First-principles data

crystal & system & method & remark & core-level Ta 4f7/2 binding-energy shift (relative to the substrate's own line) [eV] \\
\hline
structurally distorted (100)-oriented cubic TaN with a bare surface & surface Ta atom (bonded to 4 N, and to C of the adsorbate; 0.7 Å below the adsorbate-free surface's top heavy atom; one of 2 alike) beside reacted CF (split into C (on N and Ta) and F (on Ta)), θ = 0.65 nm⁻² & PBEsol ΔSCF on r²SCAN+rVV10 geometries & its lab check passed, but had no case like this; the thin slab distorts; the surface is metastable, as it has a lower form; the slab is probably too thin, so it may be 0.4 eV off; other products may be lower & -0.44 \\